| Crystal | Space group | System | Method | Remark | Result | measured |
|---|---|---|---|---|---|---|
| tungsten diphosphide(010) surface | C2/m, monoclinic | 4.7 Å slab | PBEsol | - | surface energy 2.12 J/m2 | - |
| intermetallic CdPt2Ga | Fmmm, orthorhombic | - | r2SCAN | - | density of states within about 0.4 eV of the Fermi level 0.279 states/eV per atom | - |
| Sc5Hf3N8 | R-3m | S substituting for N (next to 3 Hf and 3 Sc), 1 in 16 | r2SCAN | - | lattice constant a 6.436 Å; lattice constant c 15.76 Å; mean distance from the doped site to its 6 nearest neighbours 2.407 Å; change in volume per atom 3.091 % | - |
| Y2PtTe (yttrium platinum telluride) | R-3m, rhombohedral | - | PBEsol | - | volume 26.1 Å³/atom | - |
| Hf2In5 | - | (100) film, about 10 Å thick, with Tl for the outermost In | HSE06 | - | work function 3.79 eV | - |
| intermetallic Pt3Ni5 | C2/m, monoclinic | Pb substituting for Pt (Pb_Pt) (site 2 of 2), on 1 of 9 sublattice sites | HSE03 | doubtful: the run may have ended in a false, metastable or unconverged electronic or spin state | density of states within about 0.4 eV of the Fermi level 0.337 states/eV per atom; spin polarisation near the Fermi level -21.77 %; net spin moment of the cell 15.79 μB; largest spin moment on one atom 1.191 μB | - |
| Co3Al2B2 (cobalt aluminum boride) | Cmmm, orthorhombic | (100) surface plane, 4.4 Å slab | vdW-DF-C09 | doubtful: it includes the strain energy of another functional's geometry | surface energy 3.32 J/m2 | - |
| LaCu2InGe | P4/nmm | (100) surface, 8.5 Å film | GAM | - | work function 3.71 eV | - |
| intermetallic Ta5Co(100) surface | C2/m, monoclinic | 14.4 Å slab | HSE12s | - | calculated band gap 0.00 eV | - |
| intermetallic V15Rh | Pm-3m, cubic | neutral vacancy on the vanadium sublattice (v_V) (site 3 of 4), V-rich limit, 32-atom supercell | HSE06 | doubtful: it includes the strain energy of another functional's geometry | defect formation energy 2.90 eV | - |
| BaFe2Se4 (barium iron selenide) | I4/m, tetragonal | - | HSE06 | not the ground state; doubtful | calculated band gap 0.00 eV | - |
| BaHf4S8 (barium hafnium sulfide) | R-3m, rhombohedral | neutral vacancy on the S sublattice (V_S) (site 2 of 2), 26-atom supercell, referenced to the pure elements | HSE06 | doubtful: it includes the strain energy of another functional's geometry | defect formation energy 4.40 eV | - |
| intermetallic Au3Ag4(100) surface | C2/m, monoclinic | 12.3 Å slab | r²SCAN+rVV10 | - | work function 4.85 eV | - |
| Sc4Ru7Ge6 (scandium ruthenium germanide) | Im-3m, cubic | Mn substituting for Ru (Mn_Ru) (6-fold site), on 1 of 14 sublattice sites | r2SCAN | doubtful | net spin moment of the cell 1.336 μB | - |
| intermetallic Sc4Co2Au(0001) surface | R-3m, rhombohedral | 7.1 Å slab | PBEsol | - | surface energy 1.27 J/m2 | - |
| ThCl4 | I41/a | (100) surface, 12.9 Å film | HSE06 | - | calculated band gap 5.53 eV | - |
| As2S2Se | P21/c, monoclinic | freestanding sheet, 1 monolayer | HISS | - | electron affinity 3.21 eV | - |
| intermetallic Sr3Ni4Cu4 | I-42m, tetragonal | Co substituting for Cu (Co_Cu), on 1 of 12 sublattice sites | HISS | - | density of states within about 0.4 eV of the Fermi level 0.199 states/eV per atom; spin polarisation near the Fermi level -6.34 %; net spin moment of the cell 2.043 μB; largest spin moment on one atom 1.881 μB | - |
| intermetallic MgRu2Al3 | P4/mmm, tetragonal | - | PBEsol | - | lowest optical phonon at the zone centre (negative if imaginary) 113.7 cm⁻¹ | - |
| YScAsTe | R3m | (11-20) surface, 6.0 Å film | r2SCAN | - | surface energy 1.08 J/m2 | - |
| sphalerite zinc telluride | - | - | M05-2X | - | calculated widest gap near the Fermi level 4.735 eV; calculated gap between filled and empty levels 4.735 eV | band gap = 2.25 eV (zinc blende) |
| Ba2CuO3 | Immm | Ru substituting for Cu, 1 in 5 | r2SCAN | - | lattice constant a 3.794 Å; lattice constant b 4.224 Å; lattice constant c 13.04 Å; mean distance from the doped site to its 4 nearest neighbours 1.949 Å; change in volume per atom 2.302 % | - |
| intermetallic Ni2Al9 | P21/c, monoclinic | neutral vacancy on the Al sublattice (V_Al) (site 5 of 5), 44-atom supercell | r2SCAN | - | density of states within about 0.4 eV of the Fermi level 0.294 states/eV per atom | - |
| Ge2Si | C2221, orthorhombic | neutral Ge on the Si site (Ge_Si), Ge-rich limit, 24-atom supercell | HSE06 | doubtful: it includes the strain energy of another functional's geometry | defect formation energy 0.51 eV | - |
| TiMo3Se4Te4 | P3m1, trigonal | S substituting for Se (S_Se) (site 2 of 4), on 1 of 12 sublattice sites | PET-OMAD-S (machine-learned potential) | doubtful: it includes the strain energy of another functional's geometry | substitution energy -0.23 eV | - |
| Ca6ZrSe8 (calcium zirconium selenide) | I4/mmm, tetragonal | - | r2SCAN | - | lattice constant a 8.329 Å; lattice constant c 11.78 Å | - |
| InSnBr3 (indium tin bromide) | R3c, rhombohedral | Mn substituting for In (Mn_In), on 1 of 6 sublattice sites | r2SCAN | - | net spin moment of the cell 4.002 μB; largest spin moment on one atom 4.464 μB | - |
| intermetallic TaMo | - | (001) thin film, ~11 Å thick ({110} of the parent cubic lattice) | PBEsol | - | lattice constant a 3.192 Å; lattice constant b 4.481 Å; mean distance to the nearest neighbour 2.706 Å; height between the outermost atoms 9.126 Å | - |
| InAl3As4 (indium aluminum arsenide) | I212121, orthorhombic | neutral As on the In site (As_In), 32-atom supercell, referenced to the pure elements | SevenNet-0 (machine-learned potential) | - | defect formation energy 1.11 eV | - |
| intermetallic TaNb2Mo3(010) surface | Cmmm, orthorhombic | 4.6 Å slab | PBEsol | - | surface energy 2.78 J/m2 | - |
| Ta3AlC2 | P63/mmc | Zr substituting for Ta (3-fold site), 1 in 24 | r2SCAN | - | lattice constant a 3.098 Å; lattice constant c 19.20 Å; mean distance from the doped site to its 3 nearest neighbours 2.257 Å; change in volume per atom 0.713 % | - |
| chalcopyrite silver aluminum telluride | - | S substituting for Te (S_Te), on 1 of 16 sublattice sites | SevenNet-l3i5 (machine-learned potential) | - | substitution energy -0.56 eV | - |